Calculated properties

| Crystal | Space group | Theory | Result |
|---|---|---|---|
| InSiS3 | P-31m | GW (G0W0@r2SCAN) | theoretical bandgap 2.4 eV |
| ordered Ga0.75Al0.25N | Cm | r²SCAN | valence-band separation Ev1 − Ev2 0.01 eV |
| Tl2AgVCl6 | C2/m | r2SCAN+U+rVV10 | ΔEf -1.2 eV atom⁻¹ |
| KBeCrS3 | Cmcm | r²SCAN | ΔEf -1.2 eV atom⁻¹ |
| Co-Ni-Pd compound CoNi4Pd3 | I4/mmm | r²SCAN | Co 3d projected DOS at the Fermi level (states/eV per Co atom) 0.86; Ni 3d projected DOS at the Fermi level (states/eV per Ni atom) 1.30; Pd 4d projected DOS at the Fermi level (states/eV per Pd atom) 0.45 |
| rubidium magnesium neptunium fluoride Rb2Mg3NpF12 | R-3m | r2SCAN+U | magnetisation μ0M 0.13 T |
| Sc4SeS3 | Cmmm | r²SCAN | reflectivity at 450 nm 21 %; reflectivity at 550 nm 58 %; reflectivity at 633 nm 67 %; reflectivity at 650 nm 68 % |
| Na3Sc2(BO3)3 | R-3c | r²SCAN | me* 0.63 m_e |